Computed values

At the DFT-r2SCAN level, Al6P2As3Sb (Cm) shows a volume of 23.0 Å³ per atom.
According to DFT-PBEsol, a (100)-oriented LaAgCoGe$_2$ surface (I$\bar{4}$m2, No. 119) (8.4-Å-thick slab) has a mean distance to the closest neighbouring atom of 2.523 Å, a distance between the top and bottom atomic planes of the slab of 6.470 Å and a closest atom–atom distance of 2.358 Å.
At the DFT-PBEsol level, a slab cut parallel to the (10$\bar{1}$0) plane of AuZnGa (~12 Å thick, indexed on the ordered crystal's axes, outermost Au replaced by Hg) shows a mean distance to the closest neighbouring atom of 2.660 Å, a separation of the outermost nuclei along the surface normal of 10.95 Å and a nearest-neighbor distance between a substituted site and the rest of the film of 2.682 Å.
According to DFT-PBEsol, the neutral lithium vacancy (site 2 of 2) in Li$_2$TaNbO$_6$ (R3, No. 146) (40-atom supercell) has a calculated widest band gap in the vicinity of the Fermi level of 3.231 eV and a calculated highest occupied to lowest unoccupied eigenvalue gap of 0.000 eV.
At the DFT-PBEsol level, TaNb$_3$N$_4$O$_4$ (Cm, No. 8) shows a ρ$_{calc}$ of 5.999 g/cm³, a mean distance to the closest neighbouring atom of 1.938 Å, an a-axis lattice constant of 13.02 Å, a lattice constant b of 3.852 Å, a unit-cell edge length c of 6.718 Å and a β angle of the conventional unit cell of 107.7 °.
According to DFT-PBEsol, TaVC2 (R-3m) has an average DOS within approximately ±0.2 eV of the Fermi level of 0.396 states/eV per atom and an average v$_F$ of 5.037 10⁵ m/s.
According to PBE+U, Ca$_2$ZnCoSi$_4$O$_{12}$ (C2, No. 5) (remark: doubtful: the run may have ended in a false, metastable or unconverged electronic or spin state) has a ΔH$_{mix}$ relative to CaCoSi$_2$O$_6$ (C2/c) and CaZnSi$_2$O$_6$ (C2/c) of -32.13 meV per atom.
At the PET-MAD-S 1.6+D3(BJ) (machine-learned potential) level, the neutral sulfur vacancy in PtS$_2$ (P$\bar{3}$m1, No. 164) (27-site supercell, μ_S at the S-rich limit) (remark: doubtful: it relaxed to a cell whose proportions differ from the given one's by over 8%) shows a formation enthalpy of 2.61 eV.
Experiment gives bulk Ga0.5In0.5Sb (alloy, F-43m) a band gap of 0.34 eV. According to DFT-PBE, a (11$\bar{2}$0)-oriented InGaSb$_2$ surface (P3m1, No. 156) (8.9-Å-thick slab) has a calculated band gap E$_g$ of 1.03 eV.
According to DFT-PBE, a neutral oxygen interstitial defect in MgCu2-type SrPt$_2$ (24-atom supercell) has an average DOS within approximately ±0.4 eV of the Fermi level of 0.545 states/eV per atom.
According to DFT (LDA), Na$_2$AgIn$_3$S$_6$ (C2/m, No. 12) has a hole effective mass (harmonic mean over directions) of 0.452 mₑ.
At the DFT (LDA) level, Au substituting for Ni (next to 6 Si) in WNiSi (Amm2) (25% Au) shows an average DOS within approximately ±0.4 eV of the Fermi level of 0.618 states/eV per atom.